First-principles data

orthorhombic Mn2OF3 [No. 74] by PBE+U -> energy of formation -2.65 eV/atom
trigonal NiPtAl3 [No. 156] by GGA-PBEsol -> energy of formation -0.80 eV/atom
trigonal SnO2 [No. 152] by MACE-MPA-0 (machine-learned potential) -> energy of formation -1.48 eV/atom; vs experimental value: SnO2 (tetragonal, P42/mnm): formation enthalpy -580.7 kJ/mol (298 K)
rhombohedral Sn2Pb3Ge5 [No. 160] by PET-OMAD-S (machine-learned potential) -> energy of formation 0.18 eV/atom